Simulation summary

RPBE//rev-vdW-DF2 predicts that the SiCl$_4$/Rh(111) adsorption system (remark: the same calculation in rev-vdW-DF2 missed its lab check) has an adsorption energy (negative if bound) of 0.54 eV and a formation energy (against HCl(g), SiH4(g) and H2(g)) of -2.21 eV.
r2SCAN meta-GGA predicts that F on O's site in amorphous In-Ga oxide (In:Ga = 1:2) (at an O site originally bonded to Ga at 1.83 Å, In at 2.06 Å, In at 2.15 Å) (remark: a learned potential made the glass; not checked against measurements; one site in one model) has a transition level below conduction band (+1/-1) of -0.33 eV.
LAK + Boltzmann transport with a constant relaxation time gives La$_2$PBr$_2$ (P-3m1) (r2SCAN structure) (remark: the same calculation in r2SCAN missed its lab check on Hall coefficients for a constant mean free path; without dispersion, so weakly bound layers or chains may lie too far apart; so anisotropic that a polycrystal's value can lie far from the mean; numerically unsure, as it hardly conducts in one direction) an ordinary weak-field Hall coefficient at 295 K (negative if electron-like) (field along a) of -8.61 ×10⁻¹⁰ m³/C, an ordinary weak-field Hall coefficient at 295 K (negative if electron-like) (field along c) of -7.61 ×10⁻¹⁰ m³/C and an ordinary weak-field Hall coefficient at 295 K (negative if electron-like) (averaged over directions) of -8.27 ×10⁻¹⁰ m³/C.
LAK on r2SCAN geometries predicts that a Ga atom (bonded to 4 O; 2.87 Å from the defect) at an O vacancy (charge +2; the missing O was bonded to 2 In and 1 Ga; nearest metals In at 2.2 Å, Ga at 2.9 Å, Zn at 3.2 Å, In at 3.4 Å and Ga at 3.8 Å) in amorphous mixed oxide of indium, gallium and zinc in the atomic proportions 2:1:1 (remark: such values missed their lab check; a learned potential made the glass) has a quadrupole coupling C_Q of ⁷¹Ga of -16.1 MHz.
rev-vdW-DF2 gives Mo(N(CH3)2)4 adsorbed on Mo(110) precovered with 4.6 NH per nm² (1.75 nm² cell) (remark: this method missed its lab check on clean surfaces; an adsorbed state may be short-lived) a change in adsorption energy from the clean surface (positive if weaker) of 1.09 eV.
HSE06 on r2SCAN+rVV10 geometries predicts that wurtzite GaN:Mg (6.25% of cation sites) with compensating N vacancies (2.08% of N sites) (stress-free, one quasi-random Ga45Mg3N47 cell, uniform polarization reversal through the layered hexagonal structure) has a calculated band gap (at the transition state) of 1.58 eV.
RPBE at r2SCAN's lattice predicts that the O$_{i}$–O$_{i}$ complex in monoclinic ZrO$_2$ (P2$_1$/c) (charge +2, C1 symmetry, local vibrational mode: the highest of 2, mainly a stretch of O-O) (remark: its lab check passed, but had no case like this) has a harmonic wavenumber of 860 cm-1.
r2SCAN with HSE06 band edges gives the H$_{i}$ defect in alpha-Si$_3$N$_4$ (remark: a lower state may be missing; the host's gap may be too narrow) a transition level above valence band (+1/-1) of 3.74 eV and a transition level below conduction band (+1/-1) of 2.39 eV.
RPBE-D3//r2SCAN+rVV10 gives GeCl$_4$ adsorbed on clean Ge(100)-(2×2), primitive cell, buckled dimers (coverage 0.78 per nm², reacted: split into GeCl2 (on Ge) and 2 × Cl (on Ge), 2 Ge-Cl bonds opened) (remark: the same calculation in r2SCAN+rVV10 missed its lab check; other products may be lower) a reactive adsorption energy from the gas (negative if exothermic) of -2.65 eV.
optB88-vdW//rev-vdW-DF2 gives CN* dissociation to C* and N* on Mo$_5$Si$_3$(110) terminated by Si (remark: the same calculation in rev-vdW-DF2 missed its lab check) an activation barrier from the adsorbed reactant of 2.12 eV.
PBEsol on r2SCAN+rVV10 geometries gives an unsupported 6-cation-layer (001) slab cleaved from ferroelectric o-Hf$_{0.5}$Zr$_{0.5}$O$_2$ (Pca21) (polar axis c, Hf and Zr in alternate planes, with 4 H2O taken up on each face per 26 Å² cell, faces named by its polarization as cut) (remark: not checked against measurements; the film left that phase as it relaxed, and what it became depends on the search; some molecules are loosely bound and turn easily; sensitive to the arrangement of H) a vacuum level at the polarization's positive face minus that at its negative face of 0.01 eV.
LAK on r2SCAN geometries gives an In atom (bonded to 6 O; 2.94 Å from the defect) at interstitial H (charge -1; as H on metal; nearest metals Zn at 1.6 Å, Zn at 1.7 Å, Zn at 2.9 Å, In at 2.9 Å and Ga at 3.0 Å) in amorphous mixed oxide of indium, gallium and zinc in the atomic proportions 5:1:3 (remark: such values missed their lab check, which had only other elements; a learned potential made the glass; usually not the lowest form at this charge) a quadrupole coupling C_Q of ¹¹⁵In of 189 MHz.
harmonic transition-state theory on r2SCAN+rVV10//rev-vdW-DF2 predicts that the reaction Ru(EtCp)2* → Ru(cyclo[C(CHCH3)CHCHCHCH])(EtCp)* + H* on Ru(0001) precovered with 5.0 O per nm² (1.59 nm² cell) (remark: the same calculation in rev-vdW-DF2 missed its lab check on clean surfaces' barriers; the barrier may be too high, as the path starts above the reactants' lowest state; may be too fast, as any rise to the separated fragments isn't counted) has a log10 of the forward rate constant in s⁻¹ (200 °C) of 6.1, a log10 of the forward rate constant in s⁻¹ (300 °C) of 7.3 and a log10 of the forward rate constant in s⁻¹ (400 °C) of 8.1.
transition-state theory on ωB97M-V//r2SCAN+rVV10 predicts that HfI4 adsorbed on a full inhibitor layer of acetylacetone (enol) (bound by Hacac + OH* → C5H7O2* + H2O; 3.3 per nm²) on amorphous HfO2 with 6.7 OH per nm² (1.19 nm² cell, gas at 10 Pa) (remark: not checked against measurements; one patch of a glass that a learned potential made; the adsorbed precursor has a lower state, perhaps behind a barrier; with estimated vibrations) has a log10 of the equilibrium fractional coverage by the intact molecule, ignoring reactions (250 °C) of -8.5.
HSE06 hybrid DFT predicts that alpha-NaHg (r2SCAN structure, axes c < a < b) has a mean Fermi velocity of 9.82 ×10⁵ m/s.
HSE06 on r2SCAN geometries predicts that an O atom (bonded to 4 In; to 3 In without the defect; 2.52 Å from the defect) at interstitial H (charge -1; as H on metal; nearest metals In at 1.9 Å, In at 2.0 Å, Ga at 3.0 Å, In at 3.1 Å and In at 3.4 Å) in amorphous InGaO_x (In/Ga = 3/1) (remark: such values missed their lab check; a learned potential made the glass; usually not the lowest form at this charge; includes a lasting rearrangement of the glass; the sign means little, as η is near 1) has a quadrupole coupling C_Q of ¹⁷O of 3.35 MHz.
ωB97M-V//r2SCAN+rVV10 gives the reaction YH2* + F* → Y vacancy + YH2F(g) at a top Y atom (originally bonded to 8 F) on YF$_3$ (010) surface (1.66 nm² cell) (remark: not checked against measurements) a desorption energy of the etch product of 6.55 eV.
ωB97M-V//r2SCAN+rVV10 predicts that the reaction ethanedithiol → C2H5S2* + H* (by S-H scission, opening one of the surface's Si-O bonds; ethanedithiol = 1,2-ethanedithiol) on methylated amorphous SiO2 (a model of SiOCH), with 2.8 Si-CH3 and 1.4 OH per nm² (1.45 nm² cell) (remark: r2SCAN+rVV10 missed its lab check on barriers; one patch of a glass that a learned potential made; the slab may have a lower form) has an activation barrier (from the adsorbed state) of 1.62 eV and a transition-state energy (relative to the separated reactants) of 0.80 eV.
RPBE//rev-vdW-DF2 predicts that the reaction Ir(EtCp)* + H* → Ir* + EtCpH* on Ir(211) (EtCpH: 1-ethylcyclopentadiene) (remark: the saddle is only one stage's, and another may be higher; DFT didn't follow the whole path) has an activation barrier from the separately adsorbed reactants of 1.39 eV.
r2SCAN ΔSCF gives the O$_{i}$ defect in zinc-blende InP (charge 0, atom: In with 1 O at 2.09 Å and 3 P at 2.52 to 2.53 Å, 2.1 Å from the defect) (remark: such values missed their lab check, which had only other elements; one k-point can split like atoms by about 0.3 eV) a core-level In 3d binding-energy shift (relative to the perfect crystal) of -0.03 eV, an initial-state part of the In 3d shift (relative to the perfect crystal) of -0.17 eV and a final-state (screening) part of the In 3d shift (relative to the perfect crystal) of 0.14 eV.
detailed balance with unit sticking on rev-vdW-DF2 gives surface-bound MoOCl$_3$ on silicon-terminated Mo$_3$Si(110) (remark: this method missed its lab check on binding energies) a log10 of the desorption rate constant in s⁻¹ (200 °C) of -13.8, a log10 of the desorption rate constant in s⁻¹ (300 °C) of -8.0 and a log10 of the desorption rate constant in s⁻¹ (400 °C) of -3.9.
r2SCAN (VASP) gives substitutional Ti on the Al site at the (111) intrinsic stacking fault in Al (Fm-3m) (remark: not checked against measurements; the reference site may not be converged) a segregation energy (on the site nearest the fault plane, negative if bound) of -0.101 eV.
LDA on r2SCAN geometries gives the intrinsic stacking fault (ISF) on (111) in CdTe (F-43m) a step in an electron's potential energy across the fault (going towards the cation face) of 0.003 eV.
r2SCAN ΔSCF on r2SCAN+rVV10 geometries predicts that an N atom (bonded to 2 H and N, and to Ga of the surface; donating 2 H bonds to O) of intact adsorbed N2H4 on amorphous InGaZnO$_4$ with 6.9 OH groups/nm² (coverage 0.86 per nm²) (remark: its lab check passed, but had no case like this; one small patch, and a learned potential made the glass; the surface is metastable, as it has a lower form) has a core-level N 1s binding energy (from the vacuum level of the adsorbate-free surface, calibrated to one measured line) of 405.13 eV.
rev-vdW-DF2 predicts that the band of the Si-Cl stretch of Cl bonded to Si (mixed with the motion of the slab's own bonds; one mode per cell) at the reacting site after the step SiMe3Cl → SiMe3* + Cl* on bare Si(100), with buckled dimers (p(2×2)) (1.2 nm² cell) (remark: not checked against measurements; the product may have lower forms) has an infrared intensity (per cell, field normal to the surface) of 12 km/mol.
HSE06 hybrid DFT gives the Ta$_{i}$ defect in sinoite (Si$_2$ON$_2$) (remark: a lower state may be missing; spin-orbit coupling matters here, and is left out; less sure for a partly filled d or f shell; a charge may not be stable; the host's gap may be too narrow; this method missed its lab check) a transition level above valence band (+2/+1) of 3.52 eV, a transition level below conduction band (+2/+1) of 3.08 eV, a transition level above valence band (+1/0) of 3.55 eV and a transition level below conduction band (+1/0) of 3.05 eV.
DFT (PBEsol) gives a random distribution of Si on the Co sublattice of CoSi (P2$_1$3) (12.0 per 100 lattice sites, or 24% of the Co sites) (remark: the lattice partly rebuilt itself on relaxing; a cell changed shape, which a film might not allow; not fully relaxed) a density of 5.54 g/cm³ and a volume change from the perfect crystal with as many sites (uncertain by 0.5 points or more) of 13.2 %.
HSE06 on r2SCAN geometries gives an O atom (bonded to 3 In and 1 Zn; 3.73 Å from the defect) at interstitial H (charge +1; as a hydroxyl; nearest metals Zn at 2.2 Å, In at 2.5 Å, In at 2.6 Å, In at 2.7 Å and In at 2.9 Å) in amorphous mixed oxide of indium, gallium and zinc in the atomic proportions 10:1:1 (remark: such values missed their lab check; a learned potential made the glass; the sign means little, as η is near 1) a quadrupole coupling C_Q of ¹⁷O of 1.52 MHz.
DFT-LDA gives Ti-doped antipolar orthorhombic Pbca Hf$_{0.5}$Zr$_{0.5}$O$_2$ with 18.8% of the cation sites occupied by Ti (stress-free, one quasi-random Hf13Zr13Ti6O64 cell) (remark: not checked against measurements) a shortest edge of the pseudocubic cell of 4.907 Å, a middle edge of the pseudocubic cell of 4.967 Å and a longest edge of the pseudocubic cell of 5.142 Å.
HSE06 hybrid DFT predicts that interstitial molecular N$_2$ in amorphous gallium zinc oxide (Ga:Zn = 2:1) (at a site beside a void where it rests at charge 0 as an N2 molecule, with N bonded to Zn at 2.32 Å, and N bonded to Zn at 2.35 Å, Zn at 2.45 Å, Fermi level at the conduction band minimum, against N2 gas) (remark: a learned potential made the glass; not checked against measurements; without dispersion; one site in one model; includes a lasting rearrangement of the glass) has a formation energy (charge 0) of 1.30 eV.
r2SCAN-D4//ωB97X-D3(BJ) predicts that gaseous SnMe(vinyl) (name: methyl(vinyl)tin) (remark: not checked against measurements) has a vertical ionization energy of 7.89 eV, an adiabatic ionization energy of 7.57 eV, a vertical electron affinity of 0.91 eV, an adiabatic electron affinity of 1.06 eV and an anion vertical detachment energy of 1.08 eV.
r2SCAN meta-GGA gives an O atom (bonded to 3 In and 1 Ga; 3.19 Å from the defect) at interstitial H (charge -1; as H on metal; nearest metals In at 1.7 Å, In at 2.1 Å, In at 3.1 Å, Ga at 3.2 Å and Ga at 3.4 Å) in amorphous mixed oxide of indium, gallium and zinc in the atomic proportions 4:1:1 (remark: not checked against measurements; a learned potential made the glass; usually not the lowest form at this charge; without the cell's charged background, about 0.2 eV higher per unit of positive charge; with the core hole its sign may differ) an initial-state O 1s binding-energy shift (relative to its element's mean in the defect-free film) of 0.14 eV and an initial-state O 1s binding-energy shift (relative to the same atom without the defect) of 0.09 eV.